Hf6NiSi2 (P-62m) was studied in DFT (PBEsol), where its density of states within about 0.4 eV of the Fermi energy equals 0.856 states/eV per atom.
Within DFT (PBEsol), a Ga_Mn (q = 0) center (11-fold site) in Mn3Ga4 (R-3m) (supercell of 28 atoms) is found to have a density of states within about 0.4 eV of the Fermi energy of 0.598 states/eV per atom, a spin polarization around the Fermi energy of -43.93 %, a M_tot per cell of 24.29 Bohr magnetons and a maximum atom-resolved spin moment of 2.405 Bohr magnetons.
Within hybrid DFT (HSE06), La5CoSn (P4/mmm) is found to have a density of states within about 0.4 eV of the Fermi energy of 0.891 states/eV per atom.
TiFeSi (P-62m) was studied in hybrid DFT (HSE06), where its density of states within about 0.4 eV of the Fermi energy equals 0.379 states/eV per atom, its spin polarization around the Fermi energy equals -31.76 % and its maximum atom-resolved spin moment equals 2.659 Bohr magnetons.
Within DFT (PBEsol), SrMnZrN3 (P21/m) is found to have a density of states within about 0.4 eV of the Fermi energy of 0.399 states/eV per atom, a spin polarization around the Fermi energy of -10.57 %, a G_VRH of 64.29 GPa, a VRH Young's modulus of 160.1 GPa, a maximum atom-resolved spin moment of 1.056 Bohr magnetons and a Poisson's ratio (Voigt–Reuss–Hill average) of 0.245.
Hf8W4Al11Sn (C2/m) was studied in optB88-vdW, where its density of states within about 0.4 eV of the Fermi energy equals 0.628 states/eV per atom.
Within r2SCAN+SOC, a Sn_Zr center (6-fold site) in Zr3AlN2 (P63/mmc) (on 1 of 24 sublattice sites) (remark: doubtful: the cell's symmetry or starting geometry may have kept it from a lower structure) is found to have a density of states within about 0.4 eV of the Fermi energy of 0.434 states/eV per atom.
HfLiAu3Hg (Cm) was studied in hybrid DFT (HSE06), where its density of states within about 0.4 eV of the Fermi energy equals 0.296 states/eV per atom.
Within OFR2, a Sb_S center in TaSnS2Se2 (P-3m1) (on 1 of 8 sublattice sites) is found to have a density of states within about 0.4 eV of the Fermi energy of 0.373 states/eV per atom.
Within DFT (r2SCAN), an Ag_Sb (q = 0) center in Ag4BiSb (F-43m) (supercell of 48 atoms) is found to have a density of states within about 0.4 eV of the Fermi energy of 0.387 states/eV per atom.
Within hybrid DFT (HSE06), a Ni_Pt center in PtAu2 (I4/mmm) (on 1 of 9 sublattice sites) is found to have a density of states within about 0.4 eV of the Fermi energy of 0.336 states/eV per atom.
Within DFT (r2SCAN), Mg2HfPt3 (P-3m1) is found to have a density of states within about 0.4 eV of the Fermi energy of 0.444 states/eV per atom.